Calculated properties

Task: estimate the PBEsol with spin–orbit coupling result for Au2CaSi2 (space group No. 139).
Answer: intraband plasma frequency Ωp 5.5 eV, root-mean-square Fermi velocity 0.88 ×10⁶ m/s, spin-summed Fermi-level DOS 0.27 per eV per atom, electron-phonon interaction constant λel-ph 0.38, electron–phonon transport coupling constant λtr 0.39 and phonon energy at 50% of the integrated transport EPC strength λtr 8.3 meV

Task: estimate the DFT (r2SCAN) result for IrCoCaSi2 (space group No. 119).
Answer: intraband plasma frequency Ωp 4.3 eV, root-mean-square Fermi velocity 0.62 ×10⁶ m/s, spin-summed Fermi-level DOS 0.29 per eV per atom, electron-phonon interaction constant λel-ph 0.20, electron–phonon transport coupling constant λtr 0.20 and phonon energy at 50% of the integrated transport EPC strength λtr 24 meV

Q: What does DFT (r2SCAN) give for Heusler InNi2Mg (space group No. 225)?
A: The intraband plasma frequency Ωp is 6.6 eV, the root-mean-square Fermi velocity is 0.66 ×10⁶ m/s, the spin-summed Fermi-level DOS is 0.55 per eV per atom, the electron-phonon interaction constant λel-ph is 0.24, the electron–phonon transport coupling constant λtr is 0.26 and the phonon energy at 50% of the integrated transport EPC strength λtr is 14 meV.

Q: What does DFT (r2SCAN) give for ZnPdIrCa2 (space group No. 44)?
A: The intraband plasma frequency Ωp is 4.3 eV, the root-mean-square Fermi velocity is 0.64 ×10⁶ m/s, the spin-summed Fermi-level DOS is 0.36 per eV per atom, the electron-phonon interaction constant λel-ph is 0.23, the electron–phonon transport coupling constant λtr is 0.22 and the phonon energy at 50% of the integrated transport EPC strength λtr is 12 meV.